Simulation summary

Q: What does ωB97M-V//r²SCAN+rVV10 give for the reaction HfBr3* + F* → Hf vacancy + HfFBr3(g) at a top Hf atom (originally bonded to 6 F; already out on the surface, 6.3 Å from its lattice site) on fluorinated monoclinic HfO2(-111), with 18.3 F per nm² (in a rebuilt form of the surface, 1.31 nm² cell) (remark: not checked against measurements; the surface has many rebuilt forms, and lower ones may exist; the surface is metastable, as it has a lower form)?
A: The E<sub>des</sub>(etch product) is 2.67 eV.